* wurtzite AlN, Mo replacing Al, spin-1/2 center with charge 0, near-Cs symmetry: HSE06 (remark: the ground state is unsure) sum of Al atomic spin populations 0.05 electrons, sum of Mo atomic spin populations 0.79 electrons, sum of N atomic spin populations 0.15 electrons
* reaction Mo(CH3NCH2)(N(CH3)2)* → Mo(N(CH3)2)* + CH3NCH2* on Si-terminated Mo3Si(110) precovered with 14.8 Si per nm², 1.35 nm² surface supercell: rev-vdW-DF2 (remark: this method puts whole depositions too far uphill; the surface itself rearranges; the layer has a lower arrangement that the search missed) reaction energy with each species adsorbed separately -0.79 eV
* dimerized Si<sub>0.5</sub>Ge<sub>0.5</sub>(100) (2×1) with one H at each end of every dimer, after O adsorption at an areal density of 6.5 atoms per nm², surface unit cell of 1.23 nm²: rev-vdW-DF2//r²SCAN+rVV10 (remark: a rebuilt layer, which a real surface needn't reach; one random arrangement of the alloy; r2SCAN+rVV10 missed its lab check on level shifts) surface-modification-induced change in vacuum level relative to the electrostatic potential at the slab center 0.14 eV
* amorphous In-Ga-Zn-O (In:Ga:Zn = 1:4:1), O atom (bonded to 1 In, 1 Ga and 1 Zn; 3.44 Å from the defect) at an O vacancy with one H 2.0 Å away (charge -1; as H on metal; the missing O was bonded to 1 In and 2 Ga; the metals nearest to the vacant site are Ga at 1.5 Å, In at 1.6 Å, Ga at 2.3 Å, Ga at 3.3 Å and Zn at 3.6 Å): HSE06 on r²SCAN geometries (remark: such values missed their lab check; a learned potential made the glass; metals trap two of the electrons, and in HSE06 such forms are almost never as stable as charge +1) C_Q(¹⁷O) 4.06 MHz
* Pca2_1 ZrO<sub>2</sub>:(La,Sc) with 6.25% La and 6.25% Sc on the cation sublattice and 3.12% charge-compensating V_O on the O sublattice, zero stress, single Zr<sub>28</sub>La<sub>2</sub>Sc<sub>2</sub>O<sub>62</sub> SQS, lowest-energy unconstrained switching path found, 32 f.u. reversed: HSE06 on r²SCAN+rVV10 geometries (remark: a more distorted form of the stress-free polar phase is lower; the saddle is unconfirmed) theoretical band-gap energy (at the transition state) 5.10 eV
* zircon (ZrSiO<sub>4</sub>), O vacancy neighboring La replacing Zr, charge 0, spin 1/2, about Cs symmetry, nucleus: O with 1 Si at 1.61 Å, 1 Zr at 2.18 Å and 1 La at 2.31 Å, 5.7 Å from the atom with the most spin: HSE06 (remark: this charge is never the stable one) smallest-magnitude principal value of the ¹⁷O hyperfine tensor -5.31 MHz, ¹⁷O HFC principal value A<sub>ii</sub> (second largest in magnitude) -5.33 MHz, ¹⁷O A-tensor eigenvalue of largest magnitude -7.45 MHz, core-polarization contribution to the ¹⁷O isotropic hyperfine coupling constant 0.43 MHz
* In on P's site near the interface of pseudomorphic In0.5Ga0.5As on InP(001), 2.1 Å into the InP from interface 1, at a site bonded to 4 In: r²SCAN (remark: one site in one model; shallow levels aren't counted) stable charge state across the In<sub>0.5</sub>Ga<sub>0.5</sub>As band gap 0.00 e
* gaseous Ho(O2CtBu)3 in the saturated vapor over solid Ho(O2CtBu)3, chain structure, space group P63/m, an ordered model of a disordered crystal: r²SCAN-D4//rev-vdW-DF2 (remark: the same calculation in rev-vdW-DF2 missed its lab check on differences between like compounds; melting and decomposition are ignored; this method overstates metal-organics' vapor pressures, on average over tenfold; the volume may be wrong, to judge by measurements; a very soft mode may overstate the entropy and pressure) gas-phase mole fraction at the 1 Torr saturation temperature 0.84
* Cu(Me-amd) adsorbed on Al-terminated θ-CuAl2(001) precovered with 6.8 CH3 per nm², 1.46 nm² cell, Me-amd: N,N'-dimethylacetamidinate: rev-vdW-DF2 (remark: the surface itself rearranges; the layer rearranges into a higher form than its reference, and a lower one may exist) shortest copper-copper bond from adsorbate to surface 2.36 Å, shortest Cu-Al distance (adsorbate Cu, surface Al) 2.43 Å, shortest N-Al distance (adsorbate N, surface Al) 1.94 Å, copper–nitrogen bond length in the adsorbate 1.90 Å, r<sub>max</sub>(C–N), adsorbate-internal bonds 1.46 Å, carbon–carbon bond length in the adsorbate 1.51 Å
* acac/NiAl(100) (Al-terminated), 1.49 nm² cell, acac: acetylacetonate: RPBE//rev-vdW-DF2 (remark: not checked against measurements) integral formation energy per adsorbate at 0.7 nm⁻² coverage, vs. CH<sub>4</sub>(g), H<sub>2</sub>O(g) and H<sub>2</sub>(g) 4.11 eV, integral formation energy per adsorbate at 1.3 nm⁻² coverage, vs. CH<sub>4</sub>(g), H<sub>2</sub>O(g) and H<sub>2</sub>(g) 4.04 eV, integral formation energy per adsorbate at 2.0 nm⁻² coverage, vs. CH<sub>4</sub>(g), H<sub>2</sub>O(g) and H<sub>2</sub>(g) 4.12 eV, integral formation energy per adsorbate at 2.7 nm⁻² coverage, vs. CH<sub>4</sub>(g), H<sub>2</sub>O(g) and H<sub>2</sub>(g) 4.25 eV, integral formation energy per adsorbate at 3.3 nm⁻² coverage, vs. CH<sub>4</sub>(g), H<sub>2</sub>O(g) and H<sub>2</sub>(g) 4.73 eV
* homogeneous gas-phase protolytic reaction between MoOCl<sub>4</sub> and PH<sub>3</sub> producing MoO(PH<sub>2</sub>)Cl<sub>3</sub> and HCl: PBE0-D3(BJ)//ωB97X-D3(BJ) (remark: the same calculation in ωB97M-V missed its lab check on activation energies) activation enthalpy ΔH‡ at 298 K for the singlet pathway from isolated reactants 41.7 kJ/mol
* amorphous In-Zn oxide (In:Zn = 5:1), Zn atom (bonded to 4 O; 3.72 Å from the defect) at an O vacancy holding one H (charge +1; as H on metal; the missing O was bonded to 3 In; nearest metals In at 1.9 Å, In at 2.0 Å, In at 2.1 Å, In at 3.6 Å and In at 3.7 Å): HSE06 on r²SCAN geometries (remark: such values missed their lab check; a learned potential made the glass) ⁶⁷Zn quadrupole coupling C_Q (eQV_zz/h) 18.8 MHz
* wurtzite GaN [P63mc], Sc on Ga's site next to a vacancy of Ga, charge 0, spin 3/2, about Cs symmetry, nucleus: N with 3 Ga at 1.92 to 1.94 Å, with the most spin, mean of 2 alike: DD-PBE0 on HSE06 geometries a<sub>iso</sub>(¹⁴N) 11.2 MHz, ¹⁴N anisotropic hyperfine constant b (A∥ = a + 2b) 12.1 MHz, ¹⁴N nuclear quadrupole coupling constant 3.78 MHz, Voronoi atomic spin population ρ 0.789 electrons
* α-cristobalite SiO<sub>2</sub>(101) surface with 4.9 single silanol groups/nm², reaction O-H* + SnMe4 → O-SnMe3* + CH4 (first ligand exchange), 1.63 nm² surface cell: rev-vdW-DF2//r²SCAN+rVV10 (remark: not checked against measurements) E<sub>ads</sub> before reaction (negative = bound) -0.43 eV, E<sub>rxn</sub> (non-interacting reactants to non-interacting products) -1.23 eV, pre-desorption reaction energy E<sub>rxn</sub> (vs. separated reactants) -1.36 eV, desorption energy of the gas-phase product 0.13 eV
* aqueous species Sn(C<sub>2</sub>H<sub>8</sub>NO)<sub>2</sub>(OH)<sub>2</sub>²⁺, distorted seesaw, singlet, ligand bound by 2 alcohol OH, protonated at amine N ×2 and coordinated alcohol O ×2; ligand, in any protonation state: ethanolamine: ωB97M-V/SMD//B3LYP-D4 with no outer waters Sn IAO atomic charge 1.09 e, mean intrinsic atomic orbital charge per ethanolamine ligand 0.98 e, ⟨q<sub>IAO</sub>⟩ of the OH ligands -0.53 e, intrinsic atomic orbital (IAO) charge of the most positive hydrogen 0.413 e
* the reaction HCOOH* → HCOO* + H* on Mo(321) precovered with 1.8 acac per nm², 1.67 nm² cell, acac: acetylacetonate: optB88-vdW//rev-vdW-DF2 (remark: the same calculation in rev-vdW-DF2 missed its lab check on clean surfaces' barriers; the layer has a lower arrangement that the search missed) E<sub>TS</sub> − E<sub>IS</sub>, with the adsorbed reactant as initial state 0.56 eV, E<sub>a</sub>,rev (from separately adsorbed products) 2.02 eV
* amorphous In-Zn-O with In:Zn = 2:1, Zn atom (bonded to 4 O; 3.54 Å from the defect) at an O vacancy (charge 0; the missing O was bonded to 1 In and 2 Zn; nearest metals Zn at 1.7 Å, In at 1.8 Å, Zn at 2.4 Å, In at 3.5 Å and In at 3.5 Å): r²SCAN (remark: not checked against measurements; a learned potential made the glass; includes a lasting rearrangement of the glass; with the core hole its sign may differ) ΔE<sub>B</sub>(Zn 1s, initial state) with respect to the pristine-film Zn average -0.07 eV, ΔE<sub>B</sub>(Zn 1s, initial state) with respect to the same site in the defect-free cell 0.18 eV
* interstitial Y impurity in hydrogenated silicon carbonitride dielectric (amorphous SiCN:H, [H] = 21 at.%), q = +1 e, averaged over the simulation cells: r²SCAN (remark: not checked against measurements; the glass is a bond-switching model; the guest binds to a flaw of the glass in some cells; the glass settles at the lowest site, which raises the barrier; a lower path may be missing) diffusion barrier for 10 Å of travel starting at the global-minimum site 3.87 eV
* V_O defect in the interface region of a-Al<sub>2</sub>O<sub>3</sub> on a-InGaZnO<sub>4</sub>, 2.5 Å deep in a-InGaZnO<sub>4</sub>, measured from interface 2: HISS (remark: one site in one model; the glass itself may hold the carrier; the defect moves or rebonds away from this site; a lower state of another sort isn't counted; a lower structure may be missing; the same calculation in HSE06 missed its lab check) ε(+2/0) − E<sub>VBM</sub>, a-InGaZnO<sub>4</sub> 3.48 eV
* H-terminated Si(110) (apart from the reaction site), band of the bend of SiH bonded to three Si (4 modes per cell) beside the reacting site before the step SiH3CH3(g) → SiH3* + CH3* (at two bonded surface atoms (bare Si and bare Si)), 1.3 nm² supercell: PBEsol intensity-weighted average harmonic wavenumber 591 cm⁻¹
* the reaction HCOOH* → HCOO* + H* on Rh(211) precovered with 1.7 (MeCp) per nm², 1.78 nm² cell: rev-vdW-DF2 (remark: this method missed its lab check on clean surfaces' barriers; the layer has a lower arrangement that the search missed; the clean surface's cell may differ in width) transition-state destabilisation relative to the clean surface, both energies referenced to the gas (positive = less stable) -0.14 eV
* monoclinic HfO<sub>2</sub> [P2<sub>1</sub>/c, monoclinic], Y replacing Hf neighboring La replacing Hf, charge -1, spin 1/2, about C1 symmetry, nucleus: O with 1 O at 2.13 Å, 3 Hf at 2.20 to 2.21 Å and 1 Y at 2.46 Å, 2.13 Å from the atom with the most spin: HSE06 (remark: this charge is never the stable one) smallest-magnitude principal value of the ¹⁷O hyperfine tensor -5.76 MHz, ¹⁷O HFC principal value A<sub>ii</sub> (second largest in magnitude) -6.03 MHz, ¹⁷O A-tensor eigenvalue of largest magnitude -195 MHz, core-polarization contribution to the ¹⁷O isotropic hyperfine coupling constant 54.0 MHz
* substitutional Ir at a site 3.9 Å below the Pd(100) surface: rev-vdW-DF2 Ir height above the topmost atoms of the clean surface -3.87 Å, off-site relaxation distance of iridium 0.01 Å, distance between Ir and the closest Pd atom 2.73 Å, Ir Bader charge 0.01 e, maximum relaxation distance of any host atom 0.03 Å
* an O vacancy with added S near the interface of amorphous HfO2 on amorphous In2O3, 2.4 Å into the amorphous In2O3 from interface 1: HISS (remark: one site in one model; a lower structure may be missing; the passivant doesn't stay bonded at the defect; a nearby site is lower; a lower state of another sort isn't counted; includes a wider rearrangement of the stack; not checked against measurements) E<sub>b</sub>(S) at E<sub>F</sub> = E<sub>V</sub> of a-In<sub>2</sub>O<sub>3</sub> (vs. free S atom, E<sub>b</sub> > 0 means bound) 12.68 eV, dissociation energy for release of a free S atom, E<sub>F</sub> at midgap of a-In<sub>2</sub>O<sub>3</sub> 6.76 eV
* amorphous In-Ga-Zn-O (In:Ga:Zn = 2:3:1), In atom (bonded to 6 O at 2.10 to 2.61 Å), pristine structure from quench run 7: r²SCAN (remark: such values missed their lab check, which had only other elements; a learned potential made the glass) C_Q(¹¹⁵In) 157 MHz, EFG tensor asymmetry 0.60
* β-Si<sub>3</sub>N<sub>4</sub>, vanadium replacing Si, charge -2, spin 3/2, about Cs symmetry, nucleus: Si with 4 N at 1.66 to 1.75 Å, 3.18 Å from the atom with the most spin, mean of 2 alike: HSE06 Voronoi atomic spin population ρ 0.010 electrons, PAW-sphere s spin population of the atom 0.005 electrons, PAW-sphere p spin population of the atom 0.004 electrons, N<sub>d</sub>↑ − N<sub>d</sub>↓ in the atom's PAW sphere 0.002 electrons
* amorphous In-Ga-Zn-O (In:Ga:Zn = 5:1:6), In atom (bonded to 6 O; 3.77 Å from the defect) at an O vacancy holding one H (charge -1; as H on metal; the missing O was bonded to 3 In and 1 Ga; nearest metals In at 2.2 Å, In at 2.6 Å, Ga at 2.7 Å, In at 2.8 Å and In at 3.3 Å): r²SCAN (remark: such values missed their lab check, which had only other elements; a learned potential made the glass; it may ionize in a larger cell; metals trap two of the electrons, and in HSE06 such forms are almost never as stable as charge +1) C_Q(¹¹⁵In) 206 MHz, EFG tensor asymmetry 0.45
* zinc-blende ZnS [F-43m], vanadium (V, which isn't a vacancy) on Zn's site, in its lowest form at each charge: r²SCAN (remark: not checked against measurements) lowest principal value of the force dipole tensor at defect charge q = 0 (positive when it dilates the crystal) 1.4 eV, intermediate principal elastic dipole component, charge 0 (sign convention: positive = expansive) 1.4 eV, elastic dipole tensor, max. principal value (q = 0, > 0 for expansion) 4.1 eV
* alpha-Al2O3 [R-3c], Ca on Al's site next to Cl on O's site, charge +1, spin 1/2, about C1 symmetry, nucleus: Al with 6 O at 1.80 to 2.04 Å, 2.01 Å from the atom with the most spin: r²SCAN on HSE06 geometries (remark: the isotropic part lacks core polarization) a<sub>iso</sub>(²⁷Al) -12.1 MHz, b(²⁷Al) = (A<sub>∥</sub> − A<sub>iso</sub>)/2 0.63 MHz
* amorphous Ga-Zn oxide (Ga:Zn = 1:1), O atom (bonded to 1 Ga and 3 Zn at 1.92 to 2.00 Å), defect-free, quenched sample 3: r²SCAN (remark: such values missed their lab check; a learned potential made the glass) C_Q(¹⁷O) -1.88 MHz, EFG tensor asymmetry 0.77
* H interstitial in 3:1:2 (In:Si:Zn) amorphous In-Si-Zn oxide, charge state -1, H forms a hydroxyl on an O with two In neighbours (2.16, 2.21 Å), nearest other O 1.9 Å from H: r²SCAN (remark: a learned potential made the glass; this method's wavenumbers just missed their lab check) harmonic O-H stretching frequency 3539 cm⁻¹, r(O–H) 0.975 Å, Bader charge on H 0.58 e
* aqueous-phase reaction between CH<sub>3</sub>C(O)OOH and SiH<sub>3</sub>(OH) forming CH<sub>3</sub>COOH and SiH<sub>2</sub>(OH)<sub>2</sub>, 1 M in pure H2O, no dissociation, no explicit solvent waters: PBE0-D3(BJ)/SMD//B3LYP-D4 (remark: checked against only a few measurements) free energy of reaction ΔG<sub>r</sub> (T = 25 °C) -436.2 kJ/mol